ThTe2 (space group P-3m1, no. 164)
functional: r2SCAN+rVV10
ΔH_f: -1.34 eV per atom

Co2Ni2P (space group P4/nmm)
functional: r2SCAN
remark: the magnetic order is undecided
net spin moment: 0.61 μ_B/atom

HgFe2Se4 (space group Pc, no. 7)
functional: r2SCAN+rVV10
V/N: 24.7 Å³ per atom

PrMg2Zn4 (space group P4/nmm, no. 129)
functional: r2SCAN
V/N: 19.2 Å³ per atom

PaMg2 (space group I4/mmm, no. 139)
functional: r2SCAN
V/N: 23.5 Å³ per atom

GdO(OH) (space group P21, no. 4)
functional: r2SCAN+rVV10
site magnetic moment (max.): 6.86 μ_B
saturation magnetic polarisation J_s: 0.00 T
energy advantage of parallel spin alignment over the best alternative arrangement: -5 meV per magnetic atom

GdOI (space group Pmmn, no. 59)
functional: PBE
ΔH_f: -2.62 eV per atom

DyGa (space group Cmcm, no. 63)
functional: PBE
bulk modulus: 68 GPa

MnCN2 (space group Pnma, no. 62)
functional: HSE06
theoretical smallest direct band-gap energy E_g,dir: 4.00 eV

Cr3B4 (space group Immm, no. 71), without spin polarization
functional: r2SCAN
bulk modulus: 317 GPa

K2CuSbSe4 (space group C2, no. 5)
functional: r2SCAN+rVV10
V/N: 29.1 Å³ per atom

TiFeAl (space group Cmcm, no. 63)
functional: PBE
site magnetic moment (max.): 1.50 μ_B
saturation magnetic polarisation J_s: 0.25 T
abs(P(E_F)): 4 %
energy advantage of parallel spin alignment over the best alternative arrangement: 16 meV per magnetic atom